amorphous In-Ga-Zn oxide (In:Ga:Zn = 2:1:2), O atom (bonded to 4 In; 3.81 Å from the defect) at an O vacancy holding one H (charge +1; as H on metal; the missing O was bonded to 1 In, 1 Ga and 1 Zn; nearest metals Ga at 1.9 Å, Zn at 2.2 Å, Zn at 2.7 Å, In at 3.0 Å and Ga at 3.7 Å) / HSE06 on r2SCAN geometries (remark: such values missed their lab check; a learned potential made the glass) / ¹⁷O NMR quadrupolar coupling parameter C_Q -3.32 MHz
amorphous GaZnO_x (Ga/Zn = 1/5), O atom (bonded to 4 Zn; 3.11 Å from the defect) at interstitial H (charge +1; as a hydroxyl; nearest metals Zn at 2.5 Å, Zn at 2.5 Å, Ga at 2.7 Å, Zn at 2.9 Å and Zn at 3.3 Å) / LAK on r2SCAN geometries (remark: such values missed their lab check; a learned potential made the glass) / ¹⁷O NMR quadrupolar coupling parameter C_Q 2.83 MHz
amorphous indium gallium zinc oxide with an atomic ratio of In:Ga:Zn = 3:2:1, O atom (bonded to 2 In, 1 Ga and 1 Zn; 3.13 Å from the defect) at an O vacancy holding one H (charge +1; as H on metal; the missing O was bonded to 1 In, 2 Ga and 1 Zn; nearest metals Ga at 1.8 Å, In at 2.0 Å, Ga at 2.6 Å, Zn at 3.1 Å and Ga at 3.2 Å) / r2SCAN (remark: such values missed their lab check; a learned potential made the glass) / ¹⁷O NMR quadrupolar coupling parameter C_Q 3.87 MHz / quadrupolar asymmetry parameter η_Q 0.05
amorphous InGaZnO4 quenched at 3 K/ps, O atom (bonded to 1 In, 1 Ga and 2 Zn; 2.79 Å from the defect) at an O vacancy holding one H (charge -1; as H on metal; the missing O was bonded to 2 Ga and 2 Zn; nearest metals Ga at 1.6 Å, Zn at 1.7 Å, Zn at 2.0 Å, Ga at 2.5 Å and Zn at 3.4 Å) / LAK on r2SCAN geometries (remark: such values missed their lab check; a learned potential made the glass; it may ionize in a larger cell; metals trap two of the electrons, and in HSE06 such forms are almost never as stable as charge +1; the sign means little, as η is near 1) / ¹⁷O NMR quadrupolar coupling parameter C_Q 2.32 MHz